First-principles data

In2Al5As4P3 (space group R3m)
functional: DFT-PBEsol
hole mass (harmonic mean over directions): 0.257 m_e
shear modulus (Hill average): 37.55 GPa
Young's modulus (Hill average): 96.02 GPa
elastic constant C11: 129.0 GPa
elastic constant C12: 46.83 GPa

rhombohedral In2LuAlSe6 (space group R3, #146)
functional: DFT-r2SCAN
hole mass (harmonic mean over directions): 0.781 m_e
highest zone-centre vibration of the computed cell: 259.5 cm⁻¹

tetragonal Sr2SH2 (space group I4/mmm, #139)
functional: DFT-r2SCAN
remark: doubtful
hole mass (harmonic mean over directions): 1.251 m_e

Na2CaSnCl6 (space group R3)
functional: r2SCAN+rVV10
hole mass (harmonic mean over directions): 3.562 m_e

orthorhombic TiSiO4 (space group Pnc2, #30)
functional: r2SCAN-L
hole mass (harmonic mean over directions): 1.515 m_e

monoclinic K2Na2SiCN4 (space group Cm, #8)
functional: DFT-HSE06
remark: doubtful
hole mass (harmonic mean over directions): 3.592 m_e

Ca2ScNbO6 (space group Fm-3m)
functional: DFT-PBEsol
remark: doubtful
hole mass (harmonic mean over directions): 1.257 m_e

Pb2SiS4 (space group Ama2)
functional: GLLB-SC
hole mass (harmonic mean over directions): 1.443 m_e

tetragonal ordered In0.5Ga0.5BN2 (space group I-42m, #121)
functional: r2SCAN+rVV10
hole mass (harmonic mean over directions): 0.480 m_e

tetragonal ordered K0.5Li0.5InSe2 (space group I-4, #82)
functional: DFT-r2SCAN
remark: doubtful: two programs disagree under PBEsol
hole mass (harmonic mean over directions): 0.918 m_e

monoclinic Li2MgSnS4 (space group P2/m, #10)
functional: r2SCAN+SOC
remark: doubtful
hole mass (harmonic mean over directions): 0.817 m_e

monoclinic In2AlPSb2 (space group Cm, #8)
functional: LAK
hole mass (harmonic mean over directions): 0.163 m_e